## zinc blende aluminum arsenide (space group F-43m)
r²SCAN results
electron-phonon coupling strength calculated with r2SCAN at a hole concentration of 0.1 per atom: 0.40
r2SCAN logarithmically averaged phonon energy ħω_log at a doping of 0.1 holes per atom: 18.0 meV
r2SCAN-based critical temperature for superconductivity in anisotropic theory under p-type doping of 0.1 holes per atom: 0.7 K
SC transition temperature (r2SCAN, hole-doped, 0.1 h⁺/atom): 0.7 K

## BeCu2SiTe4 (space group I-4)
r²SCAN results
electron-phonon coupling strength calculated with r2SCAN at a hole concentration of 0.1 per atom: 0.29
r2SCAN logarithmically averaged phonon energy ħω_log at a doping of 0.1 holes per atom: 12.3 meV
r2SCAN-based critical temperature for superconductivity in anisotropic theory under p-type doping of 0.1 holes per atom: 0.0 K
SC transition temperature (r2SCAN, hole-doped, 0.1 h⁺/atom): 0.0 K

## InYTe2 (space group R-3m)
r²SCAN results
remark: the doped crystal may be unstable
electron-phonon coupling strength calculated with r2SCAN at a hole concentration of 0.1 per atom: 0.56
r2SCAN logarithmically averaged phonon energy ħω_log at a doping of 0.1 holes per atom: 6.8 meV
r2SCAN-based critical temperature for superconductivity in anisotropic theory under p-type doping of 0.1 holes per atom: 1.4 K
SC transition temperature (r2SCAN, hole-doped, 0.1 h⁺/atom): 1.3 K

## 1T-germanium disulfide
r²SCAN results
electron-phonon coupling strength calculated with r2SCAN at a hole concentration of 0.1 per atom: 0.83
r2SCAN logarithmically averaged phonon energy ħω_log at a doping of 0.1 holes per atom: 9.9 meV
r2SCAN-based critical temperature for superconductivity in anisotropic theory under p-type doping of 0.1 holes per atom: 5.5 K
SC transition temperature (r2SCAN, hole-doped, 0.1 h⁺/atom): 5.3 K

## ScHgCsTe3 (space group Cmcm)
r²SCAN results
electron-phonon coupling strength calculated with r2SCAN at a hole concentration of 0.1 per atom: 0.30
r2SCAN logarithmically averaged phonon energy ħω_log at a doping of 0.1 holes per atom: 6.5 meV
r2SCAN-based critical temperature for superconductivity in anisotropic theory under p-type doping of 0.1 holes per atom: 0.0 K
SC transition temperature (r2SCAN, hole-doped, 0.1 h⁺/atom): 0.0 K

## Zn2HgTe3 (space group Cc)
r²SCAN results
electron-phonon coupling strength calculated with r2SCAN at a hole concentration of 0.1 per atom: 0.25
r2SCAN logarithmically averaged phonon energy ħω_log at a doping of 0.1 holes per atom: 7.4 meV
r2SCAN-based critical temperature for superconductivity in anisotropic theory under p-type doping of 0.1 holes per atom: 0.0 K
SC transition temperature (r2SCAN, hole-doped, 0.1 h⁺/atom): 0.0 K

## Zn2Ba2Sb2O (space group P63/mmc)
r²SCAN results
electron-phonon coupling strength calculated with r2SCAN at a hole concentration of 0.1 per atom: 0.25
r2SCAN logarithmically averaged phonon energy ħω_log at a doping of 0.1 holes per atom: 12.0 meV
r2SCAN-based critical temperature for superconductivity in anisotropic theory under p-type doping of 0.1 holes per atom: 0.0 K
SC transition temperature (r2SCAN, hole-doped, 0.1 h⁺/atom): 0.0 K

## Hg4ZnTe5 (space group R3m)
r²SCAN results
electron-phonon coupling strength calculated with r2SCAN at a hole concentration of 0.1 per atom: 0.27
r2SCAN logarithmically averaged phonon energy ħω_log at a doping of 0.1 holes per atom: 4.3 meV
r2SCAN-based critical temperature for superconductivity in anisotropic theory under p-type doping of 0.1 holes per atom: 0.0 K
SC transition temperature (r2SCAN, hole-doped, 0.1 h⁺/atom): 0.0 K

## AlZnAsS (space group R3m)
r²SCAN results
electron-phonon coupling strength calculated with r2SCAN at a hole concentration of 0.1 per atom: 0.45
r2SCAN logarithmically averaged phonon energy ħω_log at a doping of 0.1 holes per atom: 14.7 meV
r2SCAN-based critical temperature for superconductivity in anisotropic theory under p-type doping of 0.1 holes per atom: 1.3 K
SC transition temperature (r2SCAN, hole-doped, 0.1 h⁺/atom): 1.0 K

## In2CuPS2 (space group I-4m2)
r²SCAN results
electron-phonon coupling strength calculated with r2SCAN at a hole concentration of 0.1 per atom: 0.21
r2SCAN logarithmically averaged phonon energy ħω_log at a doping of 0.1 holes per atom: 8.0 meV
r2SCAN-based critical temperature for superconductivity in anisotropic theory under p-type doping of 0.1 holes per atom: 0.0 K
SC transition temperature (r2SCAN, hole-doped, 0.1 h⁺/atom): 0.0 K

## HgCu2SiSe3S (space group Cm)
r²SCAN results
electron-phonon coupling strength calculated with r2SCAN at a hole concentration of 0.1 per atom: 0.40
r2SCAN logarithmically averaged phonon energy ħω_log at a doping of 0.1 holes per atom: 10.9 meV
r2SCAN-based critical temperature for superconductivity in anisotropic theory under p-type doping of 0.1 holes per atom: 0.5 K
SC transition temperature (r2SCAN, hole-doped, 0.1 h⁺/atom): 0.4 K

## SnGa2Te (space group I-42d)
r²SCAN results
electron-phonon coupling strength calculated with r2SCAN at a hole concentration of 0.1 per atom: 0.58
r2SCAN logarithmically averaged phonon energy ħω_log at a doping of 0.1 holes per atom: 9.4 meV
r2SCAN-based critical temperature for superconductivity in anisotropic theory under p-type doping of 0.1 holes per atom: 1.9 K
SC transition temperature (r2SCAN, hole-doped, 0.1 h⁺/atom): 1.9 K

## Cu2InGaTe4 (space group I-4)
r²SCAN results
electron-phonon coupling strength calculated with r2SCAN at a hole concentration of 0.1 per atom: 0.19
r2SCAN logarithmically averaged phonon energy ħω_log at a doping of 0.1 holes per atom: 8.8 meV
r2SCAN-based critical temperature for superconductivity in anisotropic theory under p-type doping of 0.1 holes per atom: 0.0 K
SC transition temperature (r2SCAN, hole-doped, 0.1 h⁺/atom): 0.0 K

## Ga4Sb3As (space group I-42m)
r²SCAN results
electron-phonon coupling strength calculated with r2SCAN at a hole concentration of 0.1 per atom: 0.35
r2SCAN logarithmically averaged phonon energy ħω_log at a doping of 0.1 holes per atom: 13.2 meV
r2SCAN-based critical temperature for superconductivity in anisotropic theory under p-type doping of 0.1 holes per atom: 0.2 K
SC transition temperature (r2SCAN, hole-doped, 0.1 h⁺/atom): 0.2 K

## Sn2TeS (space group P21/m)
r²SCAN results
electron-phonon coupling strength calculated with r2SCAN at a hole concentration of 0.1 per atom: 0.63
r2SCAN logarithmically averaged phonon energy ħω_log at a doping of 0.1 holes per atom: 8.1 meV
r2SCAN-based critical temperature for superconductivity in anisotropic theory under p-type doping of 0.1 holes per atom: 2.3 K
SC transition temperature (r2SCAN, hole-doped, 0.1 h⁺/atom): 2.3 K

## BeMgSi2P4 (space group I-4)
r²SCAN results
electron-phonon coupling strength calculated with r2SCAN at a hole concentration of 0.1 per atom: 0.86
r2SCAN logarithmically averaged phonon energy ħω_log at a doping of 0.1 holes per atom: 20.8 meV
r2SCAN-based critical temperature for superconductivity in anisotropic theory under p-type doping of 0.1 holes per atom: 13.6 K
SC transition temperature (r2SCAN, hole-doped, 0.1 h⁺/atom): 12.5 K

## CuBiS (space group Pnma)
r²SCAN results
electron-phonon coupling strength calculated with r2SCAN at a hole concentration of 0.1 per atom: 0.85
r2SCAN logarithmically averaged phonon energy ħω_log at a doping of 0.1 holes per atom: 3.7 meV
r2SCAN-based critical temperature for superconductivity in anisotropic theory under p-type doping of 0.1 holes per atom: 2.3 K
SC transition temperature (r2SCAN, hole-doped, 0.1 h⁺/atom): 2.0 K

## AlIn7Sb8 (space group F-43m)
r²SCAN results
electron-phonon coupling strength calculated with r2SCAN at a hole concentration of 0.1 per atom: 0.32
r2SCAN logarithmically averaged phonon energy ħω_log at a doping of 0.1 holes per atom: 8.8 meV
r2SCAN-based critical temperature for superconductivity in anisotropic theory under p-type doping of 0.1 holes per atom: 0.0 K
SC transition temperature (r2SCAN, hole-doped, 0.1 h⁺/atom): 0.0 K

## GaAg2BSe4 (space group I-4)
r²SCAN results
electron-phonon coupling strength calculated with r2SCAN at a hole concentration of 0.1 per atom: 0.34
r2SCAN logarithmically averaged phonon energy ħω_log at a doping of 0.1 holes per atom: 11.3 meV
r2SCAN-based critical temperature for superconductivity in anisotropic theory under p-type doping of 0.1 holes per atom: 0.2 K
SC transition temperature (r2SCAN, hole-doped, 0.1 h⁺/atom): 0.2 K

## In2SrP2 (space group P63/mmc)
r²SCAN results
electron-phonon coupling strength calculated with r2SCAN at a hole concentration of 0.1 per atom: 0.50
r2SCAN logarithmically averaged phonon energy ħω_log at a doping of 0.1 holes per atom: 15.5 meV
r2SCAN-based critical temperature for superconductivity in anisotropic theory under p-type doping of 0.1 holes per atom: 2.2 K
SC transition temperature (r2SCAN, hole-doped, 0.1 h⁺/atom): 2.0 K

## HgAg2GeS4 (space group Pc)
r²SCAN results
electron-phonon coupling strength calculated with r2SCAN at a hole concentration of 0.1 per atom: 0.56
r2SCAN logarithmically averaged phonon energy ħω_log at a doping of 0.1 holes per atom: 8.0 meV
r2SCAN-based critical temperature for superconductivity in anisotropic theory under p-type doping of 0.1 holes per atom: 1.5 K
SC transition temperature (r2SCAN, hole-doped, 0.1 h⁺/atom): 1.3 K

## trigonal GST-147
r²SCAN results
electron-phonon coupling strength calculated with r2SCAN at a hole concentration of 0.1 per atom: 0.69
r2SCAN logarithmically averaged phonon energy ħω_log at a doping of 0.1 holes per atom: 6.9 meV
r2SCAN-based critical temperature for superconductivity in anisotropic theory under p-type doping of 0.1 holes per atom: 2.6 K
SC transition temperature (r2SCAN, hole-doped, 0.1 h⁺/atom): 2.6 K

## HgAg2GeSe2S2 (space group C2)
r²SCAN results
electron-phonon coupling strength calculated with r2SCAN at a hole concentration of 0.1 per atom: 0.60
r2SCAN logarithmically averaged phonon energy ħω_log at a doping of 0.1 holes per atom: 5.7 meV
r2SCAN-based critical temperature for superconductivity in anisotropic theory under p-type doping of 0.1 holes per atom: 1.3 K
SC transition temperature (r2SCAN, hole-doped, 0.1 h⁺/atom): 1.2 K

## Zn3MgS4 (space group I-42m)
r²SCAN results
electron-phonon coupling strength calculated with r2SCAN at a hole concentration of 0.1 per atom: 0.24
r2SCAN logarithmically averaged phonon energy ħω_log at a doping of 0.1 holes per atom: 14.8 meV
r2SCAN-based critical temperature for superconductivity in anisotropic theory under p-type doping of 0.1 holes per atom: 0.0 K
SC transition temperature (r2SCAN, hole-doped, 0.1 h⁺/atom): 0.0 K